Computed values

Q: What does r2SCAN+rVV10 give for SiTeO5 (P21)?
A: The E_form is -1.9 eV/atom.

Q: What does r2SCAN+U+rVV10 give for AuCrF7 (P-1)?
A: The cell volume per atom is 13 Å³ per atom.

Q: What does r2SCAN+rVV10 give for the mercury niobium selenide HgNbSe₃ (P1, #1)?
A: The mass density is 6.90 g/cm³, the decomposition energy (negative if stable) is 39 meV per atom and the atomization energy per atom is 3.79 eV/atom.

Task: estimate the r2SCAN result for ZnInGeN₃ (Cc, #9).
Answer: mass density 6.45 g/cm³, decomposition energy (negative if stable) 23 meV per atom and atomization energy per atom 3.92 eV/atom